First-principles data

Formula	System	Functional	Remark	Result
nitrogen incorporated in place of oxygen in an amorphous oxide of In, Ga and Zn in the atomic ratio 1:1:2	at an O site originally bonded to Zn at 1.97 Å, Zn at 2.07 Å, In at 2.13 Å, In at 2.29 Å, Fermi level at the conduction band minimum, against ½N2 and ½O2	HSE06	a learned potential made the glass; not checked against measurements, and a related check on crystals missed; a single hole may be bound too weakly; one site in one model	charged-state formation energy (q = 0) 4.88 eV
interstitial F in amorphous InGaZnO4 of low density (4.75 g/cm³)	at a site where it rests at charge -1 as a fluoride ion, with F bonded to Zn at 1.96 Å, Zn at 2.15 Å, Zn at 2.27 Å, Fermi level at the conduction band minimum, against ½F2	r²SCAN	a learned potential made the glass; not checked against measurements; one site in one model	charged-state formation energy (q = -1) -3.53 eV
CHCHCHC* on Si-terminated CoSi2(111)	-	optB88-vdW//rev-vdW-DF2	the same calculation in rev-vdW-DF2 missed its lab check	formation energy (reference species: CH4(g), H2(g)) 5.06 eV
one added water molecule (whole or as two hydroxyls) in amorphous In-Ga oxide (In:Ga = 1:2)	at a site beside a void where it rests at charge 0 as two hydroxyls, with O bonded to Ga at 1.86 Å, Ga at 2.09 Å, and O bonded to Ga at 1.89 Å, Ga at 2.07 Å, Fermi level at the conduction band minimum, against water vapour	HSE06 (relaxed in HSE06)	a learned potential made the glass; not checked against measurements, and a related check on crystals missed; without dispersion; one site in one model	charged-state formation energy (q = 0) -0.91 eV
V_O near the a-Hf0.5Zr0.5O2/a-SiO2 interface	2.7 Å into the amorphous Hf0.5Zr0.5O2 from interface 1, at a site bonded to 2 Hf + 1 Zr, Fermi level at the VBM of amorphous Hf0.5Zr0.5O2, against O2 molecules	r²SCAN	one site in one model; includes a wider rearrangement of the stack; not converged with the cell's size; a lower structure may be missing; not checked against measurements	ΔHf (q = +2) -0.99 eV
self-localized holes in the peroxide configuration (q = +2) in an amorphous In-Ga-O network with 3 In to every 1 Ga	mean over sites at the top of the valence band, Fermi level at the conduction band minimum, against the perfect film	HSE06	a learned potential made the glass; not checked against measurements, and a related check on crystals missed	charged-state formation energy (q = +2) 2.32 eV
interstitial hydrogen near the interface between amorphous ZrO2 and the underlying amorphous SiO2	0.8 Å into the amorphous SiO2 from interface 1, bonded to 1 O at charge +1, bonded to 1 Zr at charge -1, Fermi level at the VBM of amorphous ZrO2, against H2 molecules	r²SCAN	one site in one model; includes a wider rearrangement of the stack; not converged with the cell's size; not checked against measurements	ΔHf (q = -1) 3.29 eV
interstitially incorporated H2 molecule in amorphous gallium-zinc oxide (Ga:Zn molar ratio of 1:5)	mean over sites beside voids, Fermi level at the conduction band minimum, against H2 gas	DD-PBE0	a learned potential made the glass; not checked against measurements	energy of formation at charge 0 with H2 remaining intact 0.15 eV
CH3CHCH3 adsorbed on the silicon-terminated (021) face of the C49 polymorph of TiSi2 (a axis shortest, b axis longest)	-	rev-vdW-DF2	this method missed its lab check	formation energy (reference species: CH4(g), H2(g)) 1.09 eV
F on O's site in amorphous In-Ga-Zn oxide (In:Ga:Zn = 1:3:2)	at an O site originally bonded to Ga at 1.82 Å, Zn at 1.99 Å, Zn at 2.00 Å, Zn at 2.02 Å, Fermi level at the conduction band minimum, against ½F2 and ½O2	HSE06	a learned potential made the glass; not checked against measurements; one site in one model	charged-state formation energy (q = +1) -0.59 eV; charged-state formation energy (q = -1) 0.20 eV
interstitial F in amorphous In-Ga-Zn oxide (In:Ga:Zn = 2:2:1)	at a site where it rests at charge -1 as a fluoride ion, with F bonded to In at 2.19 Å, In at 2.25 Å, In at 2.56 Å, Fermi level at the conduction band minimum, against ½F2	DD-PBE0	a learned potential made the glass; not checked against measurements; one site in one model; includes a lasting rearrangement of the glass	charged-state formation energy (q = -1) -3.84 eV
Mo((CH3)3CN)2(N(CH3)2)2(NH3) adsorbed on Mo/N-terminated β-Mo2N(001)	-	rev-vdW-DF2	this method missed its lab check; the program warned about an electronic state	formation energy relative to Mo(s), CH4(g), NH3(g) and H2(g) 4.67 eV